At the AM05 level, AgZr2 [Fd-3m, No. 227] (remark: doubtful: it includes the strain energy of another functional's geometry) shows an energy relative to the Cmmm phase of -5.19 meV/atom.